Crystal; System; Method; Remark; Hf 4f7/2 core-level shift with respect to the substrate line [eV]
pristine monoclinic HfO2(-111); "surface Hf atom (bonded to 6 O, and to N of the adsorbate; 0.8 Å below the adsorbate-free surface's top heavy atom; one of 2 alike) beside intact adsorbed Zr(NMe2)4, surface coverage 0.76 nm⁻²"; HSE06 ΔSCF on r²SCAN+rVV10 geometries; "its lab check passed, but had no case like this; less sure for a transition metal in a compound"; -0.21